Calculated properties

According to DFT (PBEsol), the (110) facet of chalcopyrite AgInS2 (I-42d) (film thickness 8.2 Å) has a surface energy of 0.41 J/m^2.
At the SevenNet-0 (machine-learned potential) level, the (11-20) surface of RbLaO2 (R-3m) (5.6 Å film) shows a surface energy of 0.83 J/m^2.